DFT results

We ran r²SCAN+rVV10 on SrAuCrTe3 in P21/m and found that its d(log moment)/d(log volume) is 0.43 and its K is 41.0 GPa.
We ran r2SCAN on Ti6Sb2S in P-62m and found that its d(log moment)/d(log volume) is 3.23 and its K is 131 GPa.
We ran r2SCAN on TiNbVMo in F-43m and found that its d(log moment)/d(log volume) is 1.44 and its K is 165 GPa.
We ran r2SCAN on W2Ni8Pt in C2/m and found that its d(log moment)/d(log volume) is 20.7 and its K is 248 GPa.
When CoNi2AuN in P4/mmm is calculated with r2SCAN, the d(log moment)/d(log volume) is 0.71 and the K is 213 GPa.
We ran r2SCAN on Y5Pt2O12 in C2/m and found that its d(log moment)/d(log volume) is 0.06 and its K is 161 GPa.
When Sc6Co5Ir in Cmmm is calculated with r2SCAN, the d(log moment)/d(log volume) is 1.85 and the K is 110 GPa.
When Sc8Ag2In in C2/m is calculated with r2SCAN, the d(log moment)/d(log volume) is 0.91 and the K is 64.1 GPa.
When Nb6WMn in I4/mmm is calculated with r2SCAN, the d(log moment)/d(log volume) is 2.53 and the K is 166 GPa.
When Ti5FeSb3 in P63/mcm is calculated with r2SCAN, the d(log moment)/d(log volume) is 2.73 and the K is 119 GPa.
When CaCu6O8 in Fm-3m is calculated with r2SCAN, the d(log moment)/d(log volume) is 0.52 and the K is 140 GPa.
We ran r2SCAN on Mn24Fe5 in Fmm2 and found that its d(log moment)/d(log volume) is 0.90 and its K is 73.0 GPa.
We ran r2SCAN on MnAg2Au in I4/mmm and found that its d(log moment)/d(log volume) is 0.24 and its K is 113 GPa.
When VMn6Al5 in Immm is calculated with r2SCAN, the d(log moment)/d(log volume) is 1.05 and the K is 90.4 GPa.
We ran r2SCAN on YFe2Si2B in P4/mmm and found that its d(log moment)/d(log volume) is 1.52 and its K is 147 GPa.
When Ti6Sn2N in Fm-3m is calculated with r2SCAN, the d(log moment)/d(log volume) is 4.72 and the K is 137 GPa.